| formula | symmetry | functional | remark | formation energy [eV/atom] |
|---|---|---|---|---|
| strontium pyroantimonate weberite | - | r²SCAN+rVV10 | - | -2.41 |
| Au1 Ba2 Sb1 | No. 38 | HSE06 | doubtful: it includes the strain energy of another functional's geometry | -0.98 |